r²SCAN+U+rVV10 run on Ag2MgO4(101) in I41/amd finished: surface energy = 1.14 J m⁻²
r²SCAN+U run on Li4Fe3Cr3Nb2O16 in Cm, (010) surface finished: surface energy = 1.19 J m⁻²
r2SCAN run on LiLuCl4(100) in P2/c (remark: may be polar) finished: surface energy = 0.97 J m⁻²
PBEsol run on Hf2Al in I4/mcm, (103) surface finished: surface energy = 2.11 J m⁻²
r2SCAN run on La2Zn2O5(001) in Pnma finished: surface energy = 0.97 J m⁻²
r2SCAN run on Mg4Ga7AlSn4N16(100) in I-4 finished: surface energy = 1.89 J m⁻²
r2SCAN run on Zr2NiGa3 in Cm, (31-2) surface, no spin finished: surface energy = 1.64 J m⁻²
r2SCAN run on AuZn5(10-11) in P-62m finished: surface energy = 1.04 J m⁻²
r2SCAN run on YWN2(103) in Pnma finished: surface energy = 1.91 J m⁻²
r²SCAN+rVV10 run on CdZnSi2As4(103) in I-4 (remark: may be polar) finished: surface energy = 0.93 J m⁻²
r²SCAN+rVV10 run on CaCoOS(21-30) in P63mc finished: surface energy = 1.08 J m⁻²
r²SCAN+rVV10 run on LiBaAs in P-6m2, (20-21) surface (remark: may be polar) finished: surface energy = 0.75 J m⁻²
r2SCAN run on SrIr2O6(2-1-14) in P-31m finished: surface energy = 0.92 J m⁻²
r2SCAN run on TiMoB2(111) in Amm2 finished: surface energy = 3.21 J m⁻²
r2SCAN run on Mn3Co4Ge(116) in I4/mmm finished: surface energy = 2.23 J m⁻²
r2SCAN run on Ga16Sn7OsO32(13-1) in Cm (remark: may be polar) finished: surface energy = 0.88 J m⁻²
r²SCAN+rVV10 run on BiRhTe(110) in P213 finished: surface energy = 1.24 J m⁻²
r²SCAN+rVV10 run on Pb4SnTe5(110) in I4/mmm finished: surface energy = 0.31 J m⁻²
r2SCAN run on Hf2SiC(10-11) in P63/mmc finished: surface energy = 2.09 J m⁻²
r²SCAN+rVV10 run on La3BiO(221) in Pm-3m finished: surface energy = 0.98 J m⁻²
r2SCAN run on MnNi3Ga(010) in C2/c finished: surface energy = 2.03 J m⁻²
r2SCAN run on GaAlO3(01-12) in R32 finished: surface energy = 1.72 J m⁻²
r2SCAN run on Ca3Al3SbSi2O14(11-21) in P321 (remark: may be polar) finished: surface energy = 1.37 J m⁻²
r2SCAN run on Fe4AlSi3 in R3, (3-1-21) surface finished: surface energy = 2.05 J m⁻²